| formula | symmetry | case | method | calculated electronic gap between occupied and empty levels [eV] |
|---|---|---|---|---|
| HfS3 | P21/m | Ru substituting for S (site 2 of 3), 8.33% Ru | rVV10 | 0.174 |